Simulation summary

Task: estimate the optB88-vdW result for Sn<sub>2</sub>La<sub>3</sub>Ca<sub>3</sub> (space group Pmmm).
Answer: atomic volume 32.9 Å³ per atom